{"formula": "atomic Ge on single-layer graphene (isolated adatom)", "xc": "r²SCAN+rVV10", "remark": "this method missed its lab check on barriers", "hopping barrier along the easiest diffusion direction [eV]": 0.010}
{"formula": "gaseous pentakis(dimethylamido)niobium (Nb(NMe2)5)", "case": "N atom (bonded to 2 C and Nb; N-C 1.44 to 1.45 Å, N-Nb 2.03 Å; one of 4 alike), isolated gas-phase molecule", "xc": "HSE06 ΔSCF on r²SCAN+rVV10 geometries", "remark": "its lab check passed, but lacked some of these elements", "N 1s CEBE (vs. vacuum, calibrated to one measured line) [eV]": 402.70, "N 1s chemical shift referenced to the nitrogen atom bonded to 3 H in the free NH3 molecule [eV]": -2.82}
{"formula": "low-density a-InGaZnO4 model with ρ = 5.53 g·cm⁻³", "case": "Zn atom (bonded to 4 O; 3.59 Å from the defect) at an O vacancy (charge 0; the missing O was bonded to 2 In and 2 Zn; nearest metals In at 1.6 Å, In at 1.9 Å, Zn at 2.4 Å, Zn at 3.1 Å and Ga at 3.6 Å)", "xc": "LAK on r²SCAN geometries", "remark": "such values missed their lab check; a learned potential made the glass", "electric quadrupole interaction constant C_Q(⁶⁷Zn) [MHz]": 37.5}
{"formula": "the gas-phase dissociative electron attachment e⁻ + InMe2F → InMe2⁻ + F", "xc": "PBE0-D3(BJ)//ωB97X-D3(BJ)", "remark": "not checked against measurements", "thermochemical onset at 0 K [eV]": 3.90}
{"formula": "RhHF5 adsorbed on the Rh (111) facet", "xc": "r²SCAN+rVV10//rev-vdW-DF2", "remark": "the same calculation in rev-vdW-DF2 missed its lab check; the slab's lower magnetic state isn't used", "formation energy relative to Rh(s), HF(g) and H2(g) [eV]": 1.27}
{"formula": "monoclinic HfO2", "sg": "P21/c", "case": "La on Hf's site next to a vacancy of O, charge +2, spin 1/2, on the O site with 3 Hf at a mean 2.08 Å, about C1 symmetry, nucleus: Hf with 7 O at 2.04 to 2.21 Å, 2.19 Å from the atom with the most spin", "xc": "HSE06", "remark": "the isotropic part lacks core polarization", "¹⁷⁷Hf Fermi contact hyperfine interaction [MHz]": -14.3, "¹⁷⁷Hf anisotropic hyperfine parameter b (A∥ = a + 2b) [MHz]": -0.72}
{"formula": "F_O defect in a-In-Ga-Zn-O with a cation ratio of In:Ga:Zn = 3:1:2", "case": "charge -1, as a fluoride ion, with two electrons trapped near it, with F bonded to In at 2.13 Å, In at 2.25 Å, In at 2.45 Å", "xc": "r2SCAN", "remark": "a learned potential made the glass; in a larger cell the conduction band may take its electrons", "highest local vibrational mode frequency of the defect (harmonic, frozen host) [cm^-1]": 368, "net Bader charge of that fluorine atom [e]": -0.82}
{"formula": "tungsten cluster (n = 6) on a bare ZrN(100) substrate", "case": "no chemical reaction with the support", "xc": "PBEsol", "remark": "the same calculation in r2SCAN+rVV10 missed its lab check", "energy of the heaped or upright form less the flat-lying form [eV]": -0.78}